Calculated properties

* Ga/Nb co-doped tetragonal HfO$_{2}$ (P42/nmc) with 12.5% Ga and 12.5% Nb on the cation sites, stress-free, one quasi-random Hf24Ga4Nb4O64 cell: PBEsol (remark: the same calculation in r2SCAN+rVV10 missed its lab check; the tetragonal cell is distorted, and is tetragonal only on average) energy difference from the polar Pca2_1 phase, E − E(Pca2_1) 1.0 meV per formula unit